First-principles data

Task: estimate the r²SCAN result for YPtCuSi2 [I-4m2].
Answer: enthalpy of formation -0.90 eV atom⁻¹

Q: What does r²SCAN give for orthorhombic Ti4Sb2P [Pbam]?
A: The enthalpy of formation is -0.76 eV atom⁻¹.

Task: estimate the r²SCAN result for tetragonal Au8Nb [I4/mmm].
Answer: enthalpy of formation 0.02 eV atom⁻¹

Task: estimate the r²SCAN result for RbMgPO4 [Pna21].
Answer: enthalpy of formation -2.71 eV atom⁻¹

Task: estimate the r²SCAN result for orthorhombic Pt3PdSr4 [Pmm2].
Answer: enthalpy of formation -0.81 eV atom⁻¹

Q: What does r²SCAN give for rhombohedral Sn4AuRh2 [R-3m]?
A: The enthalpy of formation is -0.36 eV atom⁻¹.

Q: What does r²SCAN give for hexagonal Ti4C2PSe [P-6m2]?
A: The enthalpy of formation is -1.17 eV atom⁻¹.

Task: estimate the r2SCAN+rVV10 result for tetragonal SrCs2H2Cl2 [I4/mmm].
Answer: enthalpy of formation -1.56 eV atom⁻¹